With PBE0, we obtain for a substitutional indium impurity at the hafnium site (InHf) in ferroelectric orthorhombic HfO₂ (remark: some electrons of In_Hf(-3) may be the host's own; the host may rearrange around In_Hf(-3)) a metastable ε(2-/3-) − Ev of 5.65 eV.
With HSE06, we obtain for a defect pair of a hydrogen interstitial and an oxygen vacancy defect (Hᵢ–Vac_O) in rutile TiO₂ (No. 136) (remark: sensitive to the host's soft mode; v_O–H_i(+3) may not be converged) a metastable ε(3+/2+) − Ev of 3.01 eV and a metastable Ec − ε(3+/2+) of 0.37 eV.
Calculations on a defect pair of a gallium vacancy defect and an arsenic vacancy defect (VGa–VAs) in CuAu-type In₀.₅Ga₀.₅As (an ordered alloy) with r²SCAN yield a metastable ε(0/-) − Ev of 0.17 eV and a metastable ε(-/2-) − Ev of 0.21 eV.
With r²SCAN, we obtain for a defect pair of a substitutional gallium impurity at the aluminum site and a substitutional carbon impurity at the aluminum site (GaAl–CAl) in alpha-Al₂O₃ (remark: C_Al–Ga_Al(-1) has rearranged away from the named sites) a metastable ε(0/-) − Ev of 4.02 eV and a metastable ε(-/2-) − Ev of 5.44 eV.
With HSE06, we obtain for a defect pair of an oxygen interstitial and a substitutional titanium impurity at the gallium site (Oᵢ–Ti_Ga) in β-Ga₂O₃ a metastable ε(+/0) − Ev of 2.69 eV, a metastable Ec − ε(+/0) of 1.49 eV, a metastable ε(0/-) − Ev of 2.19 eV and a metastable Ec − ε(0/-) of 1.99 eV.
With r²SCAN, we obtain for a defect pair of a substitutional carbon impurity at the oxygen site and a substitutional carbon impurity at the oxygen site (CO–CO) in α-quartz SiO₂ (remark: C_O–C_O(-4) may not be converged) a metastable ε(3-/4-) − Ev of 5.99 eV.
Calculations on a defect pair of a hafnium vacancy defect and a substitutional tungsten impurity at the hafnium site (VHf–WHf) in monoclinic ordered Hf₀.₅Zr₀.₅O₂ (No. 7) (an ordered alloy) with r²SCAN (remark: the host may rearrange around W_Hf–v_Hf(+1); W_Hf–v_Hf can rearrange into a lower defect; a level of W_Hf–v_Hf may be missing) yield a metastable ε(+/0) − Ev of 0.87 eV.
With r²SCAN, we obtain for a defect pair of a zirconium vacancy defect and a substitutional silicon impurity at the zirconium site (VZr–SiZr) in monoclinic ZrO₂ (No. 14) a metastable ε(-/2-) − Ev of 0.97 eV and a metastable ε(2-/3-) − Ev of 0.71 eV.
With r²SCAN, we obtain for a defect pair of a fluorine interstitial and a fluorine interstitial (Fᵢ–Fᵢ) in monoclinic ZnGaInO₄ (No. 10) (an ordered alloy) a metastable ε(0/-) − Ev of 0.88 eV and a metastable ε(-/2-) − Ev of 0.98 eV.
Calculations on a defect pair of a substitutional phosphorus impurity at the silicon site and a substitutional phosphorus impurity at the silicon site (PSi–PSi) in β-Si₃N₄ with r²SCAN (remark: some electrons of P_Si–P_Si(-4) may be the host's own; P_Si–P_Si(-4) may not be converged) yield a metastable ε(3-/4-) − Ev of 4.29 eV.
With HSE06, we obtain for a defect pair of an oxygen interstitial and a silicon antisite on the carbon site (Oᵢ–Si_C) in 4H-SiC (No. 186) (remark: the host may rearrange around Si_C–O_i(+4); Si_C–O_i(+4) may not be converged) a metastable ε(4+/3+) − Ev of 0.43 eV and a metastable Ec − ε(4+/3+) of 2.71 eV.
Calculations on Al on Zn's site next to a vacancy of Te in ZnTe (F-43m) with HSE06 (remark: the host may rearrange around Al_Zn–v_Te(0); the host may rearrange around Al_Zn–v_Te(-1); Al_Zn–v_Te can rearrange into a lower defect) yield a metastable ε(0/-) − Ev of 1.15 eV and a metastable Ec − ε(0/-) of 1.08 eV.